{"formula": "ZrS2 (zirconium sulfide)", "sg": "No. 14", "case": "neutral native zirconium interstitial, 24-atom host supercell, S-rich regime", "xc": "SevenNet-0 (machine-learned potential)", "formation energy [eV]": 2.91}
{"formula": "BeCdHgSe3", "sg": "P3m1", "xc": "PBEsol", "computed widest gap near the Fermi level [eV]": 0.208, "computed gap between filled and empty levels [eV]": 0.208}